| crystal | space group | method | E_f [eV per atom] |
|---|---|---|---|
| RbPtTl3 | Pm-3m | r2SCAN | -0.09 |
| ThIr2B2 | Fddd | r2SCAN | -0.81 |
| Ti2NbFe3C | I41/amd | r2SCAN | -0.37 |
| Li3(TeO3)(OH) | P-3m1 | r2SCAN+rVV10 | -1.73 |